Simulation summary

BiGeF5 [P1], holes | r²SCAN with spin–orbit coupling (remark: The holes are so heavy that they may hop rather than move in bands, which the calculation assumes) | thermopower at 600 K for a doping level of 1e+18 cm⁻³ 780 μV/K | thermopower at 600 K for a doping level of 1e+19 cm⁻³ 582 μV/K | thermopower at 600 K for a doping level of 1e+20 cm⁻³ 384 μV/K | thermopower at 600 K for a doping level of 1e+21 cm⁻³ 188 μV/K